At the r²SCAN+rVV10 level, W4Te7S in Pm (remark: doubtful: it includes the strain energy of another functional's geometry) shows an energy of mixing from WTe2 and WS2 in the Pmn21 structure of 37.66 meV/atom.